compound  space group  functional  result  experiment
barium orthogermanate  P2_1/c, No. 14  r2SCAN  density 5.73 g/cm³; energy above competing phases -64 meV/atom; cohesive energy 5.48 eV/atom  Ba2GeO4 (orthorhombic, Pnma): density 5.71 g/cm³
CuIn2S4  Fd-3m, No. 227  r2SCAN  density 4.81 g/cm³; energy above competing phases 66 meV/atom; cohesive energy 3.51 eV/atom; states at Fermi level 0.63 per eV per atom  -
PbNd3Sn3TaO14  P3_121, No. 152  r2SCAN  density 7.72 g/cm³; energy above competing phases 15 meV/atom  -
SnSbSe3  R3m, No. 160  r2SCAN+rVV10  density 6.01 g/cm³; energy above competing phases 49 meV/atom; cohesive energy 3.20 eV/atom; states at Fermi level 0.57 per eV per atom  -
ReAl2Sn  P21/c  r2SCAN  density 7.50 g/cm³; energy above competing phases 195 meV/atom; cohesive energy 4.58 eV/atom  -
BiSbTe2Se  R3m, No. 160  r2SCAN+rVV10  density 6.94 g/cm³; energy above competing phases 27 meV/atom; cohesive energy 2.85 eV/atom  -
K5Au(CN)4  R3m  r2SCAN+rVV10  density 2.43 g/cm³; energy above competing phases 163 meV/atom; cohesive energy 4.51 eV/atom  -
Na2MgMnF6  P21/c  r2SCAN+U  density 3.35 g/cm³; energy above competing phases 4 meV/atom  -
Zr2CoCuGe2  I-42d, No. 122  r2SCAN  density 7.33 g/cm³; energy above competing phases 45 meV/atom; cohesive energy 5.24 eV/atom  -
BeCdZn2P4  P21  r2SCAN  density 4.53 g/cm³; energy above competing phases 134 meV/atom; cohesive energy 2.83 eV/atom  -
HoAlB4  Pbam  r2SCAN  density 6.46 g/cm³; energy above competing phases -5 meV/atom; states at Fermi level 0.09 per eV per atom  -
CoPt8  I4/mmm, No. 139  r2SCAN  density 20.00 g/cm³; energy above competing phases -7 meV/atom; cohesive energy 5.65 eV/atom; states at Fermi level 1.05 per eV per atom  -